Within HSE12, Ag3O4Sb (space group P-43n) (+1% axial strain in the [110] direction) is found to have a volume of 16 Å³ per atom.

Within HSE06, Nb2PtCu (space group I4/mmm) is found to have a density of states within about 0.2 eV of the Fermi level of 0.493 states/eV per atom and a mean Fermi velocity of 6.972 10⁵ m/s.

Within SevenNet-l3i5 (machine-learned potential), La3PS2 (space group Immm) is found to have an energy of formation of -2.0 eV per atom.

Within PBEsol, AgCu2Pd6Zn3 (space group P-1) is found to have a volume of 14 Å³ per atom.

Al3InP2Sb2 (space group Cm) (sheared by +2.25% between the [010] and [001] axes) was studied in SevenNet-0 (machine-learned potential), where its energy relative to the unstrained cell equals 0.702 meV/atom and its shear stress equals 0.369 GPa.

Within PBEsol, I4Na2Se (space group I4/mmm) is found to have a static permittivity of 19.

Within PBEsol, AuO4Sb (space group I-4) (remark: doubtful: two programs disagree under PBEsol) is found to have an energy of formation of -0.6 eV per atom.

Ba2H2Te (space group P-3m1) (at p = 8 GPa) was studied in r2SCAN (remark: without LO-TO splitting), where its top optical phonon equals 875 cm⁻¹.

Within rev-vdW-DF2, AgMgSr (space group P4/nmm) is found to have a density of states within about 0.2 eV of the Fermi level of 0.659 states/eV per atom.

KO4Rb2Tc (space group I-4) (at p = 2.5 GPa) was studied in PBEsol, where its volume equals 18 Å³ per atom.

Within LDA, thallium tin triiodide (space group R-3) is found to have an energy of formation of -0.8 eV per atom.

HfN2Zn (space group I41/amd) was studied in PBEsol, where its volume equals 11 Å³ per atom.

Within PBEsol, PdPtSi2 (space group Pmn21) (remark: without LO-TO splitting) is found to have a top optical phonon of 403 cm⁻¹.

Co4Ga6NiPt (space group I4/mmm) was studied in PET-OMat-S (machine-learned potential), where its lowest optical phonon at the zone centre (negative if imaginary) equals 38.07 cm⁻¹.

InSnF5 (space group Immm) was studied in r2SCAN, where its mean electronic relative permittivity equals 2.587 and its long-wavelength refractive index (mean over directions) equals 1.609.

Within PBEsol, Cu3Sc3Se8Si (space group P-4) ((001)-plane biaxial strain: -2.4%) is found to have a volume of 24 Å³ per atom.

Hg5MnSe2Te4 (space group P3m1) was studied in MACE-MPA-0 (machine-learned potential) (remark: not the ground state), where its energy of formation equals -0.2 eV per atom.

Within r2SCAN, AsGaIn3P3 (space group R3m) is found to have a volume of 25 Å³ per atom.

Within revTPSS, As6C6Mn2Ru (space group P-31m) is found to have a net moment of 0.7 μB per atom.

Within PBEsol, NiRh2Ti3 (space group P4/mmm) is found to have an elastic constant C33 of 241.2 GPa, an elastic constant C44 of 58.62 GPa, a Poisson's ratio (Hill average) of 0.389, a longitudinal speed of sound in a polycrystal of 5.694 km/s, a transverse speed of sound in a polycrystal of 2.428 km/s and an elastic Debye temperature of 339.1 K.

Within r2SCAN, Zr2C (space group P-31m) is found to have a density of 6.323 g/cm³, a mean distance to the nearest neighbour of 2.322 Å, a lattice constant a of 5.740 Å, a lattice constant c of 5.369 Å and a mean distance from the Zr site to its 3 nearest neighbours of 2.330 Å.

Cu2NiSc3 (space group Cmmm) ((001) plane strained biaxially by +3%, remaining dimensions unchanged) was studied in vdW-DF3-opt2, where its density of states within about 0.2 eV of the Fermi level equals 0.750 states/eV per atom.

Within rigid-ion Morse (force field), quicklime (space group Cmcm) is found to have an energy relative to the rocksalt structure of 109.5 meV/atom.

Cu3Au-type MnNi3 (-1% axial strain in the [110] direction) was studied in HSE12s, where its net moment equals 1.8 μB per atom. Measurements on unstrained Ni0.75Mn0.25 (Pm-3m) find a saturation moment per atom of 1.02 μB (atomically ordered).

Within r2SCAN, As2LaNi2Zn (space group P-3m1) (lattice parameters set to MgLaNi2As2 values) is found to have a resistivity times mean free path, ρλ (along c) of 17.49 10⁻¹⁶ Ω m².

BaSr3Zn2 (space group P4mm) (+2% axial strain in the [001] direction) was studied in r2SCAN, where its lowest optical phonon at the zone centre (negative if imaginary) equals 28.01 cm⁻¹.

Within HSE12s, Rb2SrSnTe4 (space group I-42m) is found to have a computed band gap of 2.0 eV.

Within PBEsol, MgO2Zn (space group R3m) (-1.5% axial strain in the [11-20] direction) is found to have an energy relative to the unstrained cell of 1.073 meV/atom and a uniaxial stress, positive in tension of -1.865 GPa.

Within SevenNet-0 (machine-learned potential), C2Nb3VZn2 (space group P3m1) is found to have a volume of 14 Å³ per atom.

Ge5SSe3Te (space group R3m) was studied in HSE06, where its computed band gap equals 0.7 eV.

Within HSE06, ScSnTe (space group P4/nmm) ((001)-plane biaxial strain: -0.5%) is found to have a lowest optical phonon at the zone centre (negative if imaginary) of -33.02 cm⁻¹.

Within r2SCAN, Ga3Al3N5As (space group P3m1) is found to have an energy of formation of -0.8 eV per atom.